Computed values

Ti2W (I4/mmm) by r²SCAN → length of lattice vector a 3.225 Å, cell length c 9.554 Å
(110) CrMnCoSi surface (F-43m, cubic), 5.9 Å thick film by GGA-PBEsol (remark: doubtful) → average nearest-neighbour interatomic distance 2.388 Å, distance between the top and bottom atomic planes of the slab 4.103 Å, shortest interatomic distance 2.346 Å
(010) SrBiO2Br surface (P21/m, monoclinic), 6.4 Å thick film by GGA-PBEsol (remark: doubtful: the cell's symmetry or starting geometry may have kept it from a lower structure) → calculated energy gap 3.11 eV
YZr2Zn9 (C2/m, monoclinic), Na incorporated on the Zr sublattice (Na_Zr), sublattice concentration 1/6 by GAM (remark: doubtful: it includes the strain energy of another functional's geometry) → substitutional energy 2.44 eV
(100) CuZrP2 surface (P4/nmm, tetragonal), 8.9 Å thick film by MS-B86bl → calculated energy gap 0.00 eV
CsRbBr2F2 (I4mm) by SevenNet-l3i5+D3(BJ) (machine-learned potential) → volume 29.3 Å³/atom
Th2NBiO (I-4m2, tetragonal) by r²SCAN → reciprocal of the direction-averaged inverse hole effective mass 0.285 m_0
(100) SrRhGe3 surface (I4mm, tetragonal), 8.8 Å thick film by DFT-LDA → density of states within about 0.2 eV of the Fermi energy 0.588 states/eV per atom
Ti2Cu3Al (Cmmm, orthorhombic) by GGA-PBEsol → density of states within about 0.2 eV of the Fermi energy 0.773 states/eV per atom, spin polarisation of the electronic states near the Fermi level 6.39 %, highest spin magnetic moment among all atomic sites 0.473 Bohr magnetons
In4GaN5 (Imm2, orthorhombic), neutral interstitial In (In_i), periodic cell with 30 atoms by r²SCAN → maximum displacement of a host atom from its unrelaxed position 2.271 Å
(11-20) ScPbIO6 surface (P312, trigonal), 10.7 Å thick film by r²SCAN → electron affinity χ 4.75 eV
CaGeO3 perovskite (Pnma, orthorhombic), As incorporated on the O sublattice (As_O) (5-fold site), sublattice concentration 1/24 by HISS (remark: doubtful: the cell isn't fully relaxed) → calculated max. energy gap near E_F 2.630 eV, calculated occupied-unoccupied gap 2.630 eV, net spin magnetic moment per cell 1 Bohr magnetons, highest spin magnetic moment among all atomic sites 0.390 Bohr magnetons
(001) CaCu4P2 surface (P42/mnm, tetragonal), 9.4 Å thick film by GGA-PBEsol → density of states within about 0.2 eV of the Fermi energy 0.193 states/eV per atom
AgAu5Ge2 (Amm2, orthorhombic) by GGA-PBEsol → Au–neighbour distance averaged over the 12 closest atoms 2.900 Å
CaCoSb2, (101)-oriented slab, about 8 Å thick, orientation given in the ordered crystal's axes, with phosphorus in place of the outermost antimony by r²SCAN → density of states within about 0.2 eV of the Fermi energy 0.504 states/eV per atom
KNaTa2O6 (Amm2, orthorhombic), W incorporated on the Ta sublattice (W_Ta), sublattice concentration 1/6 by r²SCAN → length of lattice vector a 7.907 Å, b lattice parameter 5.596 Å, cell length c 5.596 Å, mean dopant–neighbour distance over the 6 closest atoms 1.940 Å, change in cell volume per atom -0.951 %
Nb3CrAl2C2 (P3m1, trigonal), neutral vacancy on the C sublattice (V_C) (next to 6 Nb), periodic cell with 32 atoms by HSE → density of states within about 0.4 eV of the Fermi energy 0.322 states/eV per atom
Sc4As3Se (Cmmm, orthorhombic), Te incorporated on the Se sublattice (Te_Se), sublattice concentration 1/4 by r²SCAN → substitutional energy 1.31 eV
CaPtGa2 (Cmcm, orthorhombic) by PET-OMAD-S (machine-learned potential) → volume 18.6 Å³/atom
Ca2Ag3In2 (C2/m, monoclinic) by r²SCAN → density of states within about 0.2 eV of the Fermi energy 0.490 states/eV per atom
ZrTi6Sn2Si2 (R3m, rhombohedral) by HSE → density of states within about 0.4 eV of the Fermi energy 0.637 states/eV per atom
VSnS4 (C2/m, monoclinic), two-dimensional crystal, 2-layer by DFT-LDA → E_vac − E_F 6.22 eV
ZrF4, neutral Zr vacancy in a sheet, 40-atom cell by GGA-PBEsol → ionization potential (IP) 9.46 eV
(010) In3Ga2P3Sb2 surface (Cm, monoclinic), 4.2 Å thick film by r²SCAN → specific surface energy 0.45 J m⁻²
Cs2Se, (010)-oriented slab, around 10 angstroms thick, outermost cesium swapped out for rubidium by HSE → ionization potential (IP) 3.42 eV
(100) Ta3Mo surface (P21/m, monoclinic), 10.6 Å thick film by r²SCAN+SOC → E_vac − E_F 3.92 eV
(110) InAlAsSb surface (Pmn21, orthorhombic), 15.0 Å thick film by HSE → ionization potential (IP) 5.30 eV
Y3NiGa3Sn2 (P-62m, hexagonal) by GGA-PBEsol (remark: without LO-TO splitting) → ω_max(Γ) 199 cm⁻¹
Hf4PtS10 (C2/m), sheet, 2 layers by r²SCAN+D3(BJ) → cleaving energy 0.36 J m⁻²
FePt8, (100)-oriented slab, film thickness ~8 Å, {110}-oriented with respect to the parent cubic axes, Ag in place of the outermost Pt by SCAN+rVV10 → total magnetic moment per atom 0.48 μB/atom
(110) PbClBr surface (Pnma, orthorhombic), 7.8 Å thick film by r²SCAN → electron affinity χ 3.26 eV
Ir3NiSi2 (Pmc21), Al substituting for Si (next to 9 Ir and 1 Ni), 1 in 8 by GGA-PBEsol → density of states within about 0.4 eV of the Fermi energy 0.581 states/eV per atom